m-hafnium oxide, Y-on-Hf substitution (Y_{Hf}), charge 0, spin 1/2, about C1 symmetry, nucleus: O with 2 Hf at 2.14 to 2.16 Å and 1 Y at 2.37 Å, with the most spin by r2SCAN on HSE06 geometries (remark: a lower, rearranged state exists; in a test radical the isotropic part was over 25% off the all-electron value) -> isotropic ¹⁷O hyperfine coupling a -75.9 MHz, axial ¹⁷O hyperfine coupling b (A∥ = a + 2b) -96.8 MHz